DFT (r2SCAN) predicts that NbGaO4 [Pnc2] (remark: doubtful) has an average electron effective mass of 2.85 m_0.
MS-PBEl gives LiNaAg2Se2 [P-3m1] an average electron effective mass of 0.07 m_0.
TASK gives TiHf2S5Se [Cm] (remark: doubtful) an average electron effective mass of 0.75 m_0.
BEEF-vdW gives ScLiK2I3Br3 [Cm] (remark: doubtful) an average electron effective mass of 2.77 m_0.
r²SCAN+SOC gives HfBaS3 [C2/m] an average electron effective mass of 0.32 m_0.
DFT (PBEsol) predicts that Si2SeS2 [Cc] has an average electron effective mass of 1.32 m_0.
HLE17 gives BaPb2O3 [Immm] an average electron effective mass of 0.37 m_0.
DFT-LDA predicts that SrMgAsH [P3m1] (remark: doubtful: it relaxed to a cell whose proportions differ from the given one's by over 8%) has an average electron effective mass of 0.32 m_0.